First-principles data

Compound & Symmetry & Functional & Volume [Å³/atom] \\
\hline
Sc₂ZrIn & P4/mmm & DFT (r2SCAN) & 23 \\